{"compound": "Σ5 (001) twist grain boundary in fluorite NiSi2", "method": "DFT (r2SCAN)", "remark": "a lower structure may exist", "radius of the largest empty sphere, measured to the nearest atom center [Å]": 2.56}
{"compound": "rutile TiO2 (111)[1-10] symmetric tilt grain boundary", "method": "DFT (r2SCAN)", "remark": "may depend on the cell's size", "radius of the largest empty sphere, measured to the nearest atom center [Å]": 1.94}